crystal, system, functional, result
pre-reactive complex in the gas-phase reaction of MoO2Br2 with SiF(OSiH3)3 to give MoO2BrF and SiBr(OSiH3)3, singlet; second reactant: a molecular model of a fluoride; surface modeled: silica, ωB97X-D3(BJ), r_Si–Br (bond formed during the reaction) 4.14 Å; MBO(Si–Br) for the bond formed during the reaction 0.00
intermediate in the aqueous cleavage of the Si-Br bond of SiH3-Br by acid hydrolysis with H3O⁺, "3 further explicit waters, etchant at 1 mol/L, associative path; at this point: adduct", B3LYP-D4/C-PCM, Si-Br bond distance (bond to the leaving group) 2.550 Å; Si–O distance to the incoming group 1.975 Å; entering group–reaction centre–leaving group bond angle 176 °
the gas-phase ligand exchange SiBr4 + SiH2Cl2 → SiBr3Cl + SiH2BrCl, -, ωB97X-D3(BJ), "bond length r(Si–Br) (reactant 1, reacting bond) 2.18 Å; first-reactant Mayer bond order for the Si–Br bond that undergoes reaction 1.26; net charge on the Si atom in reactant 1 by Hirshfeld partitioning 0.25 e; bond distance d(Si–Cl) (reactant 2, reacting bond) 2.04 Å; MBO(Si–Cl) for the reacting bond in the second reactant 1.18; Si Hirshfeld charge (reactant 2) 0.35 e"
gas-phase silylation TS for WBr5 + Si2H6 → W(SiH3)Br4 + SiH3Br, doublet PES, ωB97X-D3(BJ), length of the forming Si–Br bond 2.69 Å; MBO of the forming Si–Br bond 0.36
gas-phase adduct of TaBr5 with SiH3N(CH3)2 preceding ligand exchange to Ta(N(CH3)2)Br4 and SiH3Br, total electron spin 0, ωB97X-D3(BJ), r_Si–Br (bond formed during the reaction) 3.22 Å; MBO(Si–Br) for the bond formed during the reaction 0.07
the transition state of the gas-phase protolysis SiBr4 + CH3OH → SiBr3OCH3 + HBr, singlet path, ωB97X-D3(BJ), length of the breaking Si–Br bond 2.78 Å; Si-Br Mayer bond order (breaking bond) 0.50; length of the breaking H–O bond 1.07 Å; H-O Mayer bond order (breaking bond) 0.63; length of the forming Si–O bond 1.76 Å; MBO of the forming Si–O bond 0.87
gas-phase ligand-transfer reaction between MoO2Br2 and SiH3N(CH3)2 that yields MoO2(N(CH3)2)Br and SiH3Br, -, ωB97X-D3(BJ), "Si-Br distance (new bond, second product) 2.21 Å; Mayer bond order of the new Si-Br bond in the second product 1.13; q_Hirshfeld(Si) in product 2 0.31 e"
gaseous SiBr(OMe)3, -, PBE0-D3(BJ), Si-Br bond length (central atom to ligand) 2.230 Å; Si-O bond length (central atom to ligand) 1.613 Å; partial charge on the central Si from IAO population analysis 1.63 e; q(Si) of the central atom from Bader analysis 3.16 e